Simulation summary

Calculations on CdPoI in C2/m with r2SCAN+rVV10 shifted to the HSE06 gap yield a calculated onset energy in excess of the band gap E_g of 0.30 eV, a photon energy at which the direct absorption coefficient reaches 10 μm⁻¹ of 2.62 eV, an absorption coefficient at 589 nm from direct transitions of 1.0 per μm and a theoretical maximum power conversion efficiency of a 0.5 μm thick solar cell from direct absorption of 21.6 %.

Calculations on PbGdCuSe3 in Cmcm, orthorhombic with r2SCAN+rVV10 shifted to the HSE06 gap yield a calculated onset energy in excess of the band gap E_g of 0.15 eV, a photon energy at which the direct absorption coefficient reaches 10 μm⁻¹ of 2.77 eV, an absorption coefficient at 589 nm from direct transitions of 0.00 per μm and a theoretical maximum power conversion efficiency of a 0.5 μm thick solar cell from direct absorption of 17.2 %.